Simulation summary

Zr2TiCu (P4/mmm, #123) by HISS -> lowest zone-center optical phonon frequency (negative if imaginary) 127.2 cm^-1
ordered Ta0.5Nb0.5F4 (Cmmm, #65) by rSCAN (remark: doubtful: it includes the strain energy of another functional's geometry) -> heat of formation -3.22 eV atom⁻¹